Calculated properties

AgAlTe2 (I-42d), -0.8% (110) biaxial strain; PBEsol; lowest optical phonon at the zone centre (negative if imaginary) 30.18 cm⁻¹
CaIrGe2 (R-3m); PBEsol; lowest optical phonon at the zone centre (negative if imaginary) 79.06 cm⁻¹
black P, shear strain of +3% between the [100] and [001] directions; LDA; lowest optical phonon at the zone centre (negative if imaginary) 106.4 cm⁻¹
MgTiIrZn (F-43m); HSE06; lowest optical phonon at the zone centre (negative if imaginary) 107.4 cm⁻¹
Ge2As2Te5 (P-3m1); vdW-DF2; lowest optical phonon at the zone centre (negative if imaginary) -95.78 cm⁻¹
Ca4OS3 (Pmn21); HSE06; lowest optical phonon at the zone centre (negative if imaginary) 48.46 cm⁻¹
CaAuAs (P-6m2); optB88-vdW; lowest optical phonon at the zone centre (negative if imaginary) -34.34 cm⁻¹
Sc6WO12 (R-3); HSE06; lowest optical phonon at the zone centre (negative if imaginary) 135.0 cm⁻¹
BeZnGe2As4 (I-4), uniaxial strain ε = +0.5% along [110]; r²SCAN; lowest optical phonon at the zone centre (negative if imaginary) 90.66 cm⁻¹
Cd3In2GaP3Se3 (Cm), at 3 GPa; HSE06; lowest optical phonon at the zone centre (negative if imaginary) 43.46 cm⁻¹
TiRh2Li (P4/mmm); PET-MAD-S 1.6 (machine-learned potential); lowest optical phonon at the zone centre (negative if imaginary) 125.3 cm⁻¹
Ti6HfNb2In3 (Cmmm), +1.2% (001) biaxial strain; PBEsol; lowest optical phonon at the zone centre (negative if imaginary) 41.17 cm⁻¹